DFT results

Compound, Symmetry, System, Method, Remark, Calculated band gap E_g [eV]
UCu2P2, P-3m1, "(11-20) surface, 3.8 Å film", HSE06, doubtful, 0.70
BiAuPd2, -, "thin (110)-oriented layer, with a thickness of about 9 Å", PBEsol, -, 0.00
NiCoZr2, No. 11, -, HISS, -, 0.00
VZrHfSe6, No. 146, -, r²SCAN+D3(BJ)-ATM, -, 0.00
SnPbPo2, No. 166, "(11-20) surface plane, film 9.2 angstroms in thickness", HSE06, -, 0.73
In4TlI5, No. 71, "(100) surface plane, film 9.6 angstroms in thickness", HSE03, -, 2.53
AlY, No. 63, -, PBEsol, -, 0.00
PtRuP, -, "thin (110)-oriented layer, about 8 Å thick, with nickel in place of the outermost platinum", vdW-DF-cx, -, 0.00
TaZrHf2Si2, No. 42, "(110) surface plane, film 4.5 angstroms in thickness", HSE06, -, 0.00
Sn2InPdBa, No. 107, "(100) surface plane, film 4.8 angstroms in thickness", r2SCAN, -, 0.00
LiFrPo, No. 129, -, HSE12s+SOC, -, 1.04
Al2Ni3Co2, No. 12, "(100) surface plane, film 7.5 angstroms in thickness", PBEsol+DMFT, -, 0.00
AlAsS4, No. 82, -, HSE06, -, 2.90
ZnCaSrAs2, No. 36, "(010) surface plane, film 8.2 angstroms in thickness", HSE06, -, 0.96
MoPAs, C2/m, "(110) surface, 11.8 Å film", HSE06, -, 0.00
FeBi2F8, C2/m, "(110) surface, 11.5 Å film", PBEsol, -, 0.18
ordered Si0.5Ge0.125Sn0.375, No. 8, -, optB88-vdW, -, 0.00
Ca3PClI2, No. 123, -, r²SCAN-L, -, 1.58
MnLa2MgO6, No. 148, "(11-20) surface plane, film 8.2 angstroms in thickness", PBEsol, -, 1.20
NbZrHfS6, No. 149, "2D form, 4-layer-thick film", r2SCAN, -, 0.00
In2Ni2Ca, No. 12, "(110) surface plane, film 11.1 angstroms in thickness", HSE06, -, 0.00
CaO2, No. 33, -, N12-SX, -, 6.08
ZnV2N, No. 166, "(11-20) surface plane, film 4.3 angstroms in thickness", HSE06, -, 0.00
Pd5Sc4Y, No. 123, "(110) surface plane, film 4.7 angstroms in thickness", HSE06, -, 0.00
PdRh4Ti5, No. 123, "(110) surface plane, film 8.2 angstroms in thickness", HSE06, -, 0.00
KVSe2, P63/mmc, "(11-20) surface, 6.9 Å film", WC, "doubtful: the cells may differ in a second way, such as a distortion that only some of them made, so their differences needn't come from the stated change", 0.28
InPt2Sc, -, "thin (110)-oriented layer, about 7 Å thick, with tin in place of the outermost indium", HSE12s+SOC, -, 0.00
Hf2TaGe6, C222, "(001) surface, 20.7 Å film", HSE03, -, 0.00
In2Te5, No. 12, "2D form, 3-layer-thick film", HSE06+D3, -, 1.45
Cu4ScP2, No. 166, "(11-20) surface plane, film 9.8 angstroms in thickness", HSEsol, -, 0.00
Bi4Mg2SrBa, No. 107, "(100) surface plane, film 9.3 angstroms in thickness", HSE06, -, 0.16
ZnAu2Sc, No. 225, "(110) surface plane, film 4.6 angstroms in thickness", optPBE-vdW, -, 0.00